{"formula": "amorphous In-Zn-O with In:Zn = 1:3", "case": "O atom (bonded to 4 Zn; 3.22 Å from the defect) at interstitial H (charge +1; as a hydroxyl; nearest metals Zn at 2.4 Å, Zn at 2.5 Å, Zn at 2.7 Å, In at 2.8 Å and Zn at 3.0 Å)", "xc": "HSE06 on r2SCAN geometries", "remark": "such values missed their lab check; a learned potential made the glass", "¹⁷O quadrupole coupling constant (C_Q) [MHz]": -2.15}
{"formula": "amorphous In-Ga-O with In:Ga = 3:1", "case": "O atom (bonded to 2 In and 1 Ga; 3.60 Å from the defect) at interstitial H (charge -1; as a hydroxyl; nearest metals Ga at 2.7 Å, Ga at 2.7 Å, In at 2.8 Å, In at 2.8 Å and Ga at 3.2 Å)", "xc": "HSE06 on r2SCAN geometries", "remark": "such values missed their lab check; a learned potential made the glass; metals trap two of the electrons, and in HSE06 such forms are almost never as stable as charge +1; includes a lasting rearrangement of the glass", "¹⁷O quadrupole coupling constant (C_Q) [MHz]": 5.84}
{"formula": "amorphous In-Zn oxide (In:Zn = 5:1)", "case": "O atom (neighbours Zn at 1.97 Å (which has 4 O), In at 2.07 Å (6 O), In at 2.14 Å (5 O); 2.97 Å from the defect) at interstitial H (charge -1; as H on metal; nearest metals In at 1.8 Å, In at 1.9 Å, In at 3.0 Å, In at 3.5 Å and Zn at 3.6 Å)", "xc": "r2SCAN meta-GGA", "remark": "such values missed their lab check; a learned potential made the glass; usually not the lowest form at this charge", "¹⁷O quadrupole coupling constant (C_Q) [MHz]": 2.85, "η (EFG)": 0.15}
{"formula": "amorphous In-Ga-Zn oxide (In:Ga:Zn = 3:2:1)", "case": "O atom (bonded to 2 In, 1 Ga and 1 Zn; 3.57 Å from the defect) at an O vacancy holding one H (charge +1; as H on metal; the missing O was bonded to 1 In, 2 Ga and 1 Zn; nearest metals Ga at 1.9 Å, In at 2.4 Å, Zn at 2.5 Å, Ga at 2.6 Å and Ga at 3.5 Å)", "xc": "HSE06 on r2SCAN geometries", "remark": "such values missed their lab check; a learned potential made the glass; the sign means little, as η is near 1", "¹⁷O quadrupole coupling constant (C_Q) [MHz]": 2.34}
{"formula": "amorphous oxide with a metal composition of In:Ga:Zn = 2:1:3", "case": "O atom (bonded to 1 In and 2 Ga; 2.82 Å from the defect) at an O vacancy (charge +2; the missing O was bonded to 1 Ga and 3 Zn; nearest metals Zn at 2.3 Å, Zn at 2.4 Å, Zn at 2.6 Å, Ga at 3.0 Å and Zn at 3.4 Å)", "xc": "LAK on r2SCAN geometries", "remark": "such values missed their lab check; a learned potential made the glass", "¹⁷O quadrupole coupling constant (C_Q) [MHz]": 4.67}
{"formula": "amorphous In-Zn oxide (In:Zn = 1:2)", "case": "O atom (bonded to 4 Zn; 3.27 Å from the defect) at interstitial H (charge -1; as a hydroxyl; nearest metals Zn at 2.4 Å, Zn at 2.5 Å, Zn at 2.5 Å, Zn at 2.5 Å and In at 3.1 Å)", "xc": "HSE06 on r2SCAN geometries", "remark": "such values missed their lab check; a learned potential made the glass; it may ionize in a larger cell; metals trap two of the electrons, and in HSE06 such forms are almost never as stable as charge +1; includes a lasting rearrangement of the glass", "¹⁷O quadrupole coupling constant (C_Q) [MHz]": -2.19}
{"formula": "amorphous Ga2O3", "case": "O atom (neighbours Ga at 1.83 Å (which has 4 O), Ga at 1.89 Å (5 O), Ga at 2.14 Å (5 O); 1.59 Å from the defect) at an O vacancy (charge +2; the missing O was bonded to 3 Ga; nearest metals Ga at 1.4 Å, Ga at 2.0 Å, Ga at 2.3 Å, Ga at 2.7 Å and Ga at 3.3 Å)", "xc": "LAK on r2SCAN geometries", "remark": "such values missed their lab check; a learned potential made the glass", "¹⁷O quadrupole coupling constant (C_Q) [MHz]": 6.00, "η (EFG)": 0.55}
{"formula": "amorphous Ga-Zn oxide (Ga:Zn = 5:1)", "case": "O atom (of a hydroxyl; neighbours Ga at 1.90 Å (which has 4 O), Ga at 1.91 Å (4 O); H at 0.973 Å; 0.97 Å from the defect) at an O vacancy holding two H (charge +2; as one H on metal and a hydroxyl; the missing O was bonded to 2 Ga and 1 Zn; nearest metals Ga at 1.8 Å, Ga at 2.1 Å, Zn at 2.5 Å, Ga at 2.9 Å and Ga at 3.1 Å)", "xc": "HSE06 on r2SCAN geometries", "remark": "such values missed their lab check; a learned potential made the glass", "¹⁷O quadrupole coupling constant (C_Q) [MHz]": 7.26, "η (EFG)": 0.70}
{"formula": "amorphous In-Ga-O with In:Ga = 1:1", "case": "O atom (bonded to 2 In and 1 Ga; 2.63 Å from the defect) at interstitial H (charge -1; as a hydroxyl; nearest metals Ga at 2.4 Å, In at 2.5 Å, In at 2.6 Å, Ga at 2.6 Å and Ga at 2.8 Å)", "xc": "HSE06 on r2SCAN geometries", "remark": "such values missed their lab check; a learned potential made the glass; it may ionize in a larger cell; metals trap two of the electrons, and in HSE06 such forms are almost never as stable as charge +1; includes a lasting rearrangement of the glass", "¹⁷O quadrupole coupling constant (C_Q) [MHz]": 3.14}
{"formula": "amorphous Ga-Zn oxide (Ga:Zn = 1:2)", "case": "O atom (bonded to 1 Ga and 2 Zn; 3.17 Å from the defect) at an O vacancy holding two H (charge +2; as one H on metal and a hydroxyl; the missing O was bonded to 1 Ga and 3 Zn; nearest metals Ga at 1.7 Å, Zn at 2.3 Å, Zn at 2.8 Å, Zn at 3.0 Å and Zn at 3.4 Å)", "xc": "LAK on r2SCAN geometries", "remark": "such values missed their lab check; a learned potential made the glass", "¹⁷O quadrupole coupling constant (C_Q) [MHz]": 3.98}
{"formula": "amorphous oxide with a metal composition of In:Ga:Zn = 1:1:4", "case": "O atom (bonded to 4 Zn; 3.41 Å from the defect) at an O vacancy (charge 0; the missing O was bonded to 1 In and 2 Zn; nearest metals Zn at 1.6 Å, Zn at 1.7 Å, In at 1.8 Å, Zn at 2.8 Å and In at 3.0 Å)", "xc": "LAK on r2SCAN geometries", "remark": "such values missed their lab check; a learned potential made the glass", "¹⁷O quadrupole coupling constant (C_Q) [MHz]": 1.81}
{"formula": "amorphous oxide with a metal composition of In:Ga:Zn = 2:3:1", "case": "O atom (bonded to 2 Ga and 1 Zn at 1.83 to 1.94 Å), quenched sample no. 6, free of defects", "xc": "LAK on r2SCAN geometries", "remark": "such values missed their lab check; a learned potential made the glass", "¹⁷O quadrupole coupling constant (C_Q) [MHz]": 4.95}